First-principles data

DFT (r2SCAN) predicts that CrPt12V3 (space group Im-3m) has a volume of 14.8 Å³ per atom.
hybrid DFT (HSE06) predicts that Po substituting for S in Cd4SSeTe2 (space group I-42m) (1 in 4) has a calculated widest gap near the Fermi level of 1.220 eV and a calculated gap between filled and empty levels of 1.220 eV.
DFT (r2SCAN) predicts that B4CaV (space group P6/mmm) has a formation energy of -0.51 eV per atom.
DFT (r2SCAN) predicts that Nb substituting for Mo (site 2 of 2) in VMo2TaS8 (space group Pmm2) (1 in 4) (remark: doubtful: it includes the strain energy of another functional's geometry) has a substitution energy of -0.58 eV.
r²SCAN+SOC predicts that Vac_{La}^0 (next to 12 Cu, 1 La and 3 Zn) in Cu8La3Zn (space group P3m1) (cell size N_atoms = 36) has a density of states within about 0.4 eV of the Fermi level of 0.529 states/eV per atom.
DFT (r2SCAN) predicts that Nb_{Ta} in BTa (space group Cmcm) (1 out of 14) has a substitution energy of 0.04 eV.
MS0 predicts that Cl_{O} in BaCu2O4 (space group I4_1/a) (1 out of 16) has a net spin moment of the cell of 1 μB and a largest spin moment on one atom of 0.500 μB.
DFT (r2SCAN) predicts that Cu3S4Sb (space group Fmm2) has a lattice constant a of 7.591 Å, a lattice constant b of 7.596 Å, a lattice constant c of 10.74 Å, a density of 4.725 g/cm³, a mean distance to the nearest neighbour of 2.307 Å and a mean distance from S to its 4 nearest neighbours of 2.327 Å. Experimentally, Cu3S4Sb (famatinite, I-42m) has a density of 4.687 g/cm³ (299 K, X-ray density).